Simulation summary

[GGA-PBEsol] ordered In0.375Ga0.25Al0.375As [Cm], S atom occupying an As lattice site (site 4 of 8), 1 in 24 (remark: doubtful): substitution energy = 0.0 eV
[BEEF-vdW] NbRu2Cu [P4/mmm]: density of states within about 0.4 eV of the Fermi level = 0.949 states/eV per atom
[GGA-PBEsol] La2MnAu3Ge4 [P-4m2], neutral Au antisite on the Ge site (site 2 of 3), 30-atom cell: density of states within about 0.4 eV of the Fermi level = 0.461 states/eV per atom, spin polarisation near the Fermi level = -13.76 %, net spin moment of the cell = 11.45 μB, largest spin moment on one atom = 3.530 μB
[r²SCAN] BaSrGe2 [Pmc21], (010) surface, 18.8 Å film: density of states within about 0.2 eV of the Fermi level = 0.538 states/eV per atom
[PET-OMAD-S (machine-learned potential)] Pd4Mg3Al [Im-3m]: highest zone-centre vibration of the computed cell = 309.7 cm⁻¹, energy of mixing from PdAl and PdMg in the Pm-3m structure = -12.47 meV/atom
[mBEEF] HPN2 [P212121], neutral N vacancy (2-fold site), 32-atom cell: theoretical widest gap near the Fermi level = 2.008 eV, theoretical gap between filled and empty levels = 0.973 eV
[PET-OMAD-S (machine-learned potential)] SnHgS2 [P-3m1]: shear modulus (Hill average) = 12.61 GPa, Young's modulus (Hill average) = 32.48 GPa, elastic constant C11 = 87.54 GPa, elastic constant C12 = 24.76 GPa, elastic constant C13 = 8.14 GPa, elastic constant C33 = 23.59 GPa
[r²SCAN+SOC] Mo2CSi (11-20) [P-6m2], 8.9 Å film: work function = 4.2 eV
[GGA-PBEsol] MgCe2Cu2 (100) [P4/mbm], 7.7 Å film: work function = 2.9 eV
[HSE06] La3RhPt2In3 [P31m], neutral In vacancy, 27-atom cell: density of states within about 0.4 eV of the Fermi level = 0.591 states/eV per atom
[WC] ordered In0.375Al0.625P0.75Sb0.25 [Cm], neutral Cu at an interstitial site, 48-atom cell, from the pure elements (remark: doubtful: it includes the strain energy of another functional's geometry): defect formation energy = 1.0 eV
[r²SCAN+SOC] Fr3Ag3Sb2 [R-3m]: volume = 39 Å³ per atom